LiGaGe (P6₃mc), compare: structure by BEEF-vdW against the same structure relaxed again -> E − E_ref in BEEF-vdW (ref: lower-energy structure in the trial report) 23 meV atom⁻¹